DFT results

With LDA, we obtain for the (11-20) surface of Ga3AlAs4 (P3m1) (4.0 Å film) a CBM depth below vacuum of 3.8 eV.
With PBEsol, we obtain for the (1 1 0) zinc-blende Si$_{0.5}$Ge$_{0.5}$ surface (F$\bar{4}$3m, No. 216) (slab thickness 9.8 Å, H-passivated) a CBM depth below vacuum of 3.5 eV.
Calculations on the (11$\bar{2}$0) CuSrSb surface (P6$_3$/mmc, No. 194) (film 6.7 angstroms in thickness) with PBEsol yield a CBM depth below vacuum of 3.6 eV.
Calculations on the (0001) beta-Si$_3$N$_4$ surface (film 4.4 angstroms in thickness) with PBEsol yield a CBM depth below vacuum of 4.6 eV. Measurements on Si3N4 (amorphous) find an electron affinity of 2.1 eV.